First-principles data

formula  symmetry  theory  result
ordered CuSe0.25S0.75  Pmn21  r2SCAN  electrons per atom (filled shells, Cu 3d) 9.5; band centre from the Fermi level (filled shells, Cu 3d) -2.70 eV; electrons per atom (filled shells, Se 4p) 4.7; band centre from the Fermi level (filled shells, Se 4p) -3.06 eV; electrons per atom (filled shells, S 3p) 4.8; band centre from the Fermi level (filled shells, S 3p) -3.55 eV
RbAu3Tl4  P4/mmm  r2SCAN  electrons per atom (filled shells, Rb 4p) 6.0; band centre from the Fermi level (filled shells, Rb 4p) -12.07 eV; electrons per atom (filled shells, Au 5d) 9.7; band centre from the Fermi level (filled shells, Au 5d) -4.25 eV; electrons per atom (filled shells, Tl 6s) 1.6; band centre from the Fermi level (filled shells, Tl 6s) -5.99 eV
C7H2AgI3O2  P21/c  r²SCAN+rVV10  electrons per atom (filled shells, Ag 4d) 9.9; band centre from the valence band top (filled shells, Ag 4d) -2.08 eV; electrons per atom (filled shells, H 1s) 0.7; band centre from the valence band top (filled shells, H 1s) -6.44 eV; electrons per atom (filled shells, C 2p) 2.5; band centre from the valence band top (filled shells, C 2p) -5.40 eV
Pd6GaAl5  Immm  r2SCAN  electrons per atom (filled shells, Al 3p) 2.2; band centre from the Fermi level (filled shells, Al 3p) -4.37 eV
Mn4Co8GeSi3  R-3m  r2SCAN  electrons per atom (filled shells, Ge 4p) 3.3; band centre from the Fermi level (filled shells, Ge 4p) -4.76 eV; electrons per atom (filled shells, Si 3p) 3.2; band centre from the Fermi level (filled shells, Si 3p) -4.74 eV
SrMgPt  P-62m  r2SCAN  electrons per atom (filled shells, Pt 5d) 9.6; band centre from the Fermi level (filled shells, Pt 5d) -2.97 eV
AgTeO2F  P21/m  r²SCAN+rVV10  electrons per atom (filled shells, O 2p) 5.0; band centre from the valence band top (filled shells, O 2p) -3.74 eV; electrons per atom (filled shells, F 2p) 5.6; band centre from the valence band top (filled shells, F 2p) -4.29 eV
Ca2Au7Zn  P-4m2  r2SCAN  electrons per atom (filled shells, Au 5d) 9.8; band centre from the Fermi level (filled shells, Au 5d) -4.54 eV; electrons per atom (filled shells, Zn 3d) 10; band centre from the Fermi level (filled shells, Zn 3d) -7.53 eV